ωB97M-V//r2SCAN+rVV10 run on a-HfO2 (6.7 OH/nm²), reaction C6H6O3P* + H* → PhPO3H2 at a full inhibitor layer of phenylphosphonic acid (bound by PhPO3H2 + OH* → PC6H5O3* + H* + H2O; 3.3 per nm²), surface cell area 1.19 nm² (remark: r2SCAN+rVV10 missed its lab check on layers' densities and losses; one patch of a glass that a learned potential made) finished: ΔE_rxn (separated products) = 4.58 eV